Calculated properties

Calculations on monoclinic CsRbAgIn3Te6 (C2/c) (temperature: 300) with r2SCAN yield a max. principal κ_L (300 K, BTE, r2SCAN) of 0.26 W/(m·K), a lattice contribution to the thermal conductivity at 300 K (directional average, single isotope per element, r2SCAN + BTE) of 0.23 W/(m·K), a four-phonon (4ph) share of scattering among the phonons responsible for heat transport at 300 K from the Peierls–Boltzmann equation in r2SCAN of 28.8 %, a phonon MFP at 50% of cumulative κ_L at 300 K from the Boltzmann transport equation with r2SCAN of 9.4 nm, a r2SCAN phonon thermal conductivity in the a direction at 300 K from Boltzmann transport theory of 0.26 W/(m·K) and a κ_lat,b (300 K, BTE, r2SCAN) of 0.24 W/(m·K).

With r2SCAN, we obtain for LuMn4Be10SiAs9 (Cm) a shear modulus μ of 49 GPa and a Young's modulus of 123 GPa.

With r2SCAN, we obtain for InGaVO4 (R3m) (remark: the magnetic order is undecided) a largest site-resolved magnetic moment of 1.86 μB, a magnetisation μ_0M of 0.00 T, an absolute value of the spin polarization at E_F of 0.00 % and a min(E_non-FM) − E_FM of 0.0 meV per magnetic atom.

With r2SCAN, we obtain for CaCeNb2O8 (C2) a calculated electronic band gap of 1.90 eV.

With r2SCAN+rVV10, we obtain for wurtzite aluminum antimonide a B_0 of 57 GPa. As measured, AlSb (zincblende, F-43m) has a bulk modulus of 58 GPa.

Calculations on Li4La3Pt4 (Immm) with r2SCAN, for the best-conducting or the mean polarisation (remark: above a zero of ε1 at 2.46 eV that is too damped to count) yield a lowest plasmon excitation energy (polarization-averaged or polarized along the best-conducting direction) of 9.73 eV.

Calculations on hexagonal LiHf2Ta3P6 (P63/mcm) with r2SCAN yield a magnetic moment per atom of 0.00 μB per atom.

With r2SCAN, we obtain for K2LaC6S2 (P-3m1) (spin-orbit: if heavy) an electrical resistivity of a square nanowire 8 nm wide at 300 K (r2SCAN, with any SOC correction) of 20.7 uOhm cm.

Calculations on Tm2Mo2O7 (I41/a) with r2SCAN+U yield an average volume per atom of 12.1 Å^3/atom.

Calculations on trigonal DySi3O (P-3m1) (temperature: 300) with Boltzmann equation in the hybrid HSE06 yield an orientationally averaged κ_ph at T = 300 K from the BTE with HSE06 force constants of 17.23 W/(m·K), a lattice thermal conductivity along the least conductive direction at 300 K (BTE, HSE06) of 4.66 W/(m·K), a κ_L anisotropy (max/min) at 300 K from the HSE06 phonon BTE of 5.04, a mean relative phonon linewidth at 300 K (BTE, HSE06) of 0.84 % and a relative coherence contribution to the lattice thermal conductivity at 300 K (BTE, HSE06) of 1.51 %.

With r2SCAN+U, we obtain for MgTiO3 (C2/m) a ρ_calc of 3.68 g/cc. In experiments on MgTiO3 (hexagonal, R-3), the density is 4 g/cm³ (approximate).

Calculations on monoclinic ordered In0.5Ga1.5O3 (Cm) with DD-r2SCANH with spin-orbit coupling yield a calculated electronic band gap of 4.53 eV. As measured, In0.5Ga1.5O3 (alloy) has a band gap of 4.55 eV (PLD film).

Calculations on trigonal Sr2CaTi3Pd6Sb6 (P-3m1) with r2SCAN yield a shear modulus μ of 23 GPa and a Young's modulus of 63 GPa.

Calculations on V3MoO6 (R3) with r2SCAN+U yield a frequency of the lowest Γ-point optical mode of 205 cm-1.

With HSE06, we obtain for cubic Mg2W3O8 (P213) a calculated electronic band gap of 2.39 eV.

With Boltzmann equation in r2SCAN, we obtain for cubic boron oxide (Ia-3) (temperature: 100) an average phonon linewidth-to-frequency ratio at 100 K from the Boltzmann transport equation with r2SCAN of 8.50 %.